According to r2SCAN+U, the (110) facet of Ba2VSi2O8 in P4bm (Ba termination above 2 O, from the bulk band edges) has an electron affinity of 1.0 eV.
At the DFT-HSE06 level, the (001) surface of MgZn7O8 in Cm (ending in Zn2O2 over MgZnO2, from the bulk band edges) shows an electron affinity of 4.3 eV.